DFT results

Si(100)-(2×1) saturated with coadsorbed NH2 and H (one of each per dimer, NH2 in a same-side arrangement along the row), etch step (*Si)2(*SiH)Si(NH2) + HBr(g) → (*Si)2SiBr(NH2) + *SiH2 (HBr breaking the Si-Si dimer bond), 1.18 nm² cell by transition-state theory on RPBE//r2SCAN+rVV10 (remark: r2SCAN+rVV10 missed its lab check on barriers; a higher saddle may lie on the way) -> log10 of the rate of crossing the barrier in s⁻¹ (from the gas at 1 Torr, per free site, 250 °C) -6.0, log10 of the rate of crossing the barrier in s⁻¹ (from the gas at 1 Torr, per free site, 600 °C) -2.3
SiO2(101) (α-cristobalite, 4.9 single silanols/nm²), reaction O-Si(OMe)3* + H2O → O-Si(OH)(OMe)2* + MeOH (co-reactant's ligand exchange; following O-H* + Si(OMe)4 → O-Si(OMe)3* + MeOH; the grafted Si is bonded to one O of the surface), 1.63 nm² cell by transition-state theory on HSE06-D3(BJ)//r2SCAN+rVV10 with a ωB97M-V cluster correction (remark: r2SCAN+rVV10 missed its lab check on barriers; a higher saddle may lie on the way) -> log10 of the rate of crossing the barrier in s⁻¹ (from the gas at 1 Torr, per free site, 100 °C) -8.3, log10 of the rate of crossing the barrier in s⁻¹ (from the gas at 1 Torr, per free site, 200 °C) -6.6, log10 of the rate of crossing the barrier in s⁻¹ (from the gas at 1 Torr, per free site, 300 °C) -5.5, log10 of the rate of crossing the barrier in s⁻¹ (from the gas at 1 Torr, per free site, 400 °C) -4.7, log10 of the rate constant of crossing the barrier in s⁻¹ (from the adsorbed state, 100 °C) -6.7, log10 of the rate constant of crossing the barrier in s⁻¹ (from the adsorbed state, 200 °C) -3.1
β-Si3N4(0001) with 6.0 NH2 and 6.0 NH per nm², reaction N-H* + VOCl3 → N-VOCl2* + HCl (first ligand exchange), 1.50 nm² cell by transition-state theory on RPBE//r2SCAN+rVV10 (remark: r2SCAN+rVV10 missed its lab check on barriers) -> log10 of the rate of crossing the barrier in s⁻¹ (from the gas at 1 Torr, per free site, 300 °C) -5.8, log10 of the rate of crossing the barrier in s⁻¹ (from the gas at 1 Torr, per free site, 400 °C) -4.9
otherwise H-covered 4H-SiC(000-1) with bilayer steps, reaction SiF4(g) → SiF3* + F* (dissociative adsorption; SiF3 goes to the Si atom and F to the C atom) at an atom of a step's edge and the lower terrace's nearest (bare Si and bare C), 2.62 nm² cell by transition-state theory on HSE06-D3(BJ)//r2SCAN+rVV10 (remark: r2SCAN+rVV10 missed its lab check on barriers; a barrierless path may exist; a lower path may exist) -> log10 of the rate of crossing the barrier in s⁻¹ (from the gas at 1 Torr, per free site, 1100 °C) 0.0, log10 of the rate of crossing the barrier in s⁻¹ (from the gas at 1 Torr, per free site, 1350 °C) 0.5, log10 of the rate of crossing the barrier in s⁻¹ (from the gas at 1 Torr, per free site, 1600 °C) 0.9, log10 of the rate constant of crossing the barrier in s⁻¹ (from the adsorbed state, 1100 °C) 8.0
Cl-covered Ge(111), reaction GeCl2(g) + Cl* → GeCl3* (insertion in a surface bond) at a surface Ge atom, 1.25 nm² cell by transition-state theory on HSE06-D3(BJ)//r2SCAN+rVV10 with a ωB97M-V cluster correction (remark: not checked against measurements) -> log10 of the rate of crossing the barrier in s⁻¹ (from the gas at 1 Torr, per free site, 300 °C) -7.4, log10 of the rate of crossing the barrier in s⁻¹ (from the gas at 1 Torr, per free site, 400 °C) -6.1, log10 of the rate of crossing the barrier in s⁻¹ (from the gas at 1 Torr, per free site, 500 °C) -5.2, log10 of the rate constant of crossing the barrier in s⁻¹ (from the adsorbed state, 300 °C) 0.6, log10 of the rate constant of crossing the barrier in s⁻¹ (from the adsorbed state, 400 °C) 2.2, log10 of the rate constant of crossing the barrier in s⁻¹ (from the adsorbed state, 500 °C) 3.4
clean (10-10) surface of AlN, reaction PH3(g) → PH2* + H* (dissociative adsorption; PH2 goes to the Al atom and H to the N atom) at two bonded surface atoms (bare Al and bare N), 1.23 nm² cell by transition-state theory on rev-vdW-DF2//r2SCAN+rVV10 (remark: r2SCAN+rVV10 missed its lab check on barriers) -> log10 of the rate of crossing the barrier in s⁻¹ (from the gas at 1 Torr, per free site, 1100 °C) 3.6, log10 of the rate of crossing the barrier in s⁻¹ (from the gas at 1 Torr, per free site, 1350 °C) 3.6, log10 of the rate of crossing the barrier in s⁻¹ (from the gas at 1 Torr, per free site, 1600 °C) 3.6, log10 of the rate constant of crossing the barrier in s⁻¹ (from the adsorbed state, 1100 °C) 10.3, log10 of the rate constant of crossing the barrier in s⁻¹ (from the adsorbed state, 1350 °C) 10.7, log10 of the rate constant of crossing the barrier in s⁻¹ (from the adsorbed state, 1600 °C) 11.1
fluorinated wurtzite ZnO(10-10) with 11.9 F/nm², ligand transfer F* + SiFCl3 → Cl* + SiF2Cl2, which hands Cl to a top Zn atom (originally bonded to 4 F and 1 O), 1.34 nm² cell by transition-state theory on rev-vdW-DF2//r2SCAN+rVV10 (remark: r2SCAN+rVV10 missed its lab check on barriers; the surface is metastable, as it has a lower form) -> log10 of the rate of crossing the barrier in s⁻¹ (from the gas at 1 Torr, per free site, 150 °C) -1.6, log10 of the rate of crossing the barrier in s⁻¹ (from the gas at 1 Torr, per free site, 250 °C) -1.1, log10 of the rate of crossing the barrier in s⁻¹ (from the gas at 1 Torr, per free site, 350 °C) -0.8, log10 of the rate constant of crossing the barrier in s⁻¹ (from the adsorbed state, 150 °C) 6.0, log10 of the rate constant of crossing the barrier in s⁻¹ (from the adsorbed state, 250 °C) 7.2, log10 of the rate constant of crossing the barrier in s⁻¹ (from the adsorbed state, 350 °C) 7.9
fluorinated rutile TiO2(110), with 5.2 terminal F and 5.2 bridging F per nm², etch step *TiF + HCl(g) → *TiF-Cl + H (on 1 O) (HCl splitting its H-Cl bond), 1.15 nm² cell by transition-state theory on r2SCAN+rVV10 (remark: not checked against measurements; sensitive to the slab's thickness; the surface is metastable, as it has a lower form) -> log10 of the rate of crossing the barrier in s⁻¹ (from the gas at 1 Torr, per free site, 25 °C) -19.8, log10 of the rate of crossing the barrier in s⁻¹ (from the gas at 1 Torr, per free site, 250 °C) -10.3, log10 of the rate of crossing the barrier in s⁻¹ (from the gas at 1 Torr, per free site, 600 °C) -5.2, log10 of the rate constant of crossing the barrier in s⁻¹ (from the adsorbed state, 25 °C) -14.0, log10 of the rate constant of crossing the barrier in s⁻¹ (from the adsorbed state, 250 °C) -3.4
hydroxylated monoclinic ZrO2(-111) with 2.3 terminal OH, 2.3 bridging OH and 2.3 H2O per nm², reaction O-H* + InMe3 → O-InMe2* + CH4 (first ligand exchange), 1.33 nm² cell by transition-state theory on ωB97M-V//r2SCAN+rVV10 (remark: r2SCAN+rVV10 missed its lab check on barriers) -> log10 of the rate of crossing the barrier in s⁻¹ (from the gas at 1 Torr, per free site, 200 °C) 3.5, log10 of the rate of crossing the barrier in s⁻¹ (from the gas at 1 Torr, per free site, 300 °C) 2.8, log10 of the rate of crossing the barrier in s⁻¹ (from the gas at 1 Torr, per free site, 400 °C) 2.3
Si0.5Ge0.5(100)-(2×1):Cl (one Cl per dimer atom), etch step (*Ge)(*Si)GeCl2 + HCl(g) → (*Ge)GeCl3 + *SiH (HCl breaking the Ge-Si back bond; once the site has reacted with 1 HCl), at the Ge that starts bonded to Cl at 2.17, Cl at 2.18, Si at 2.41 and Ge at 2.45 Å, whose 2.41 Å bond breaks, 1.22 nm² cell by transition-state theory on RPBE//r2SCAN+rVV10 (remark: r2SCAN+rVV10 missed its lab check on barriers; a lower path may exist; includes the strain of a crowded layer; one random arrangement of the alloy) -> log10 of the rate of crossing the barrier in s⁻¹ (from the gas at 1 Torr, per free site, 25 °C) -33.2, log10 of the rate of crossing the barrier in s⁻¹ (from the gas at 1 Torr, per free site, 250 °C) -17.9, log10 of the rate of crossing the barrier in s⁻¹ (from the gas at 1 Torr, per free site, 600 °C) -9.6
ZnF2(110) surface, ligand transfer F* + SiHCl(CH3)2 → H* + SiFCl(CH3)2, which hands H to a top Zn atom (originally bonded to 5 F), 1.65 nm² cell by transition-state theory on ωB97M-V//r2SCAN+rVV10 (remark: r2SCAN+rVV10 missed its lab check on barriers; a lower path may exist; the barrier may be largely the molecule's release from another site) -> log10 of the rate of crossing the barrier in s⁻¹ (from the gas at 1 Torr, per free site, 150 °C) -3.5, log10 of the rate of crossing the barrier in s⁻¹ (from the gas at 1 Torr, per free site, 250 °C) -2.9, log10 of the rate of crossing the barrier in s⁻¹ (from the gas at 1 Torr, per free site, 350 °C) -2.4, log10 of the rate constant of crossing the barrier in s⁻¹ (from the adsorbed state, 150 °C) -3.1, log10 of the rate constant of crossing the barrier in s⁻¹ (from the adsorbed state, 250 °C) -0.2, log10 of the rate constant of crossing the barrier in s⁻¹ (from the adsorbed state, 350 °C) 1.7
non-crystalline AlOF, ligand transfer F* + HI → I* + HF, which hands I to a top Al atom (originally bonded to 4 F and 2 O), 1.39 nm² cell by transition-state theory on HSE06-D3(BJ)//r2SCAN+rVV10 (remark: r2SCAN+rVV10 missed its lab check on barriers; a higher saddle may lie on the way; a lower path may exist; one site of one small amorphous model; the barrier may be largely the molecule's release from another site; the starting site has a lower form) -> log10 of the rate of crossing the barrier in s⁻¹ (from the gas at 1 Torr, per free site, 150 °C) -2.2, log10 of the rate of crossing the barrier in s⁻¹ (from the gas at 1 Torr, per free site, 250 °C) -1.4, log10 of the rate of crossing the barrier in s⁻¹ (from the gas at 1 Torr, per free site, 350 °C) -0.9, log10 of the rate constant of crossing the barrier in s⁻¹ (from the adsorbed state, 150 °C) -0.5, log10 of the rate constant of crossing the barrier in s⁻¹ (from the adsorbed state, 250 °C) 2.0, log10 of the rate constant of crossing the barrier in s⁻¹ (from the adsorbed state, 350 °C) 3.6
bare MgO(100), etch step CCl4(g) → CCl3 (on 2 Mg) + Cl (on 2 Mg), where the CCl3 is held only through its Cl, with no bond from its C to the surface (CCl4 breaking its C-Cl bond), 1.41 nm² cell by transition-state theory on rev-vdW-DF2//r2SCAN+rVV10 (remark: not checked against measurements; the saddle may be that of another motion) -> log10 of the rate of crossing the barrier in s⁻¹ (from the gas at 1 Torr, per free site, 25 °C) -16.4, log10 of the rate of crossing the barrier in s⁻¹ (from the gas at 1 Torr, per free site, 250 °C) -7.6, log10 of the rate of crossing the barrier in s⁻¹ (from the gas at 1 Torr, per free site, 600 °C) -2.8, log10 of the rate constant of crossing the barrier in s⁻¹ (from the adsorbed state, 25 °C) -11.9, log10 of the rate constant of crossing the barrier in s⁻¹ (from the adsorbed state, 250 °C) -0.4, log10 of the rate constant of crossing the barrier in s⁻¹ (from the adsorbed state, 600 °C) 5.7
H-terminated InN(0001)-(2×2) with N adatoms, reaction SiH4(g) + H* → SiH3* + H2(g) (exchange with a surface group; the molecule's Si atom gives one of its own H atoms to the leaving group, and takes the surface's) at a surface N adatom, 1.30 nm² cell by transition-state theory on RPBE//r2SCAN+rVV10 (remark: not checked against measurements; a higher saddle may lie on the way) -> log10 of the rate of crossing the barrier in s⁻¹ (from the gas at 1 Torr, per free site, 400 °C) -10.4, log10 of the rate of crossing the barrier in s⁻¹ (from the gas at 1 Torr, per free site, 550 °C) -7.1, log10 of the rate of crossing the barrier in s⁻¹ (from the gas at 1 Torr, per free site, 700 °C) -4.8, log10 of the rate constant of crossing the barrier in s⁻¹ (from an intermediate, 400 °C) -7.7, log10 of the rate constant of crossing the barrier in s⁻¹ (from an intermediate, 550 °C) -3.5, log10 of the rate constant of crossing the barrier in s⁻¹ (from an intermediate, 700 °C) -0.5
bare GaAs(110) surface, reaction NH3(g) → NH2* + H* (dissociative adsorption; NH2 goes to the Ga atom and H to the As atom) at two bonded surface atoms (bare Ga and bare As), 1.35 nm² cell by transition-state theory on ωB97M-V//r2SCAN+rVV10 (remark: r2SCAN+rVV10 missed its lab check on barriers) -> log10 of the rate of crossing the barrier in s⁻¹ (from the gas at 1 Torr, per free site, 400 °C) -4.5, log10 of the rate of crossing the barrier in s⁻¹ (from the gas at 1 Torr, per free site, 550 °C) -3.2, log10 of the rate of crossing the barrier in s⁻¹ (from the gas at 1 Torr, per free site, 700 °C) -2.3, log10 of the rate constant of crossing the barrier in s⁻¹ (from the adsorbed state, 400 °C) -3.0, log10 of the rate constant of crossing the barrier in s⁻¹ (from the adsorbed state, 550 °C) -0.1, log10 of the rate constant of crossing the barrier in s⁻¹ (from the adsorbed state, 700 °C) 2.0